Simulation summary

Task: estimate the r2SCAN ΔSCF on r2SCAN+rVV10 geometries result for a C atom (in C3H5O2; bonded to 2 O and C) of reacted EtCOOH (split into C3H5O2 (on Ta) and H (on Ta)) on bare, distorted (100) surface of cubic TaN (areal coverage of 0.65 per square nanometer) (remark: not checked against measurements; the thin slab distorts; the surface is metastable, as it has a lower form; the slab is probably too thin, so it may be 0.4 eV off; other products may be lower).
Answer: C 1s core-electron binding energy shift (ΔCEBE) from C bonded to 2 O and C in an isolated EtCOOH molecule, with the adsorbate-free slab's work function added -4.06 eV, initial-state part of the C 1s shift (relative to C bonded to 2 O and C in gaseous EtCOOH, after adding the adsorbate-free surface's work function) 0.32 eV and final-state (screening) part of the C 1s shift (relative to C bonded to 2 O and C in gaseous EtCOOH, after adding the adsorbate-free surface's work function) -4.38 eV

Q: What does RPBE ΔSCF on r2SCAN+rVV10 geometries give for a C atom (bonded to H, C and S, and to Ru of the surface; one of 2 alike) of intact adsorbed thiophene on bare RuAl(110) (coverage 1.00 per nm²) (remark: not checked against measurements; at best metastable, as a reacted form is lower)?
A: The core-level C 1s binding-energy shift (relative to C bonded to H, C and S in gaseous thiophene, after adding the adsorbate-free surface's work function) is -1.77 eV.